First-principles data

Crystal & Symmetry & System & Theory & Remark & Energy difference ΔE with respect to the R32 arrangement having 67% dissimilar-atom pairs [meV/atom] \\
\hline
Mo$_3$AsP$_2$ & R32 & ordered, space group R32, 42% unlike pairs & WC & doubtful: it includes the strain energy of another functional's geometry & -14.23 \\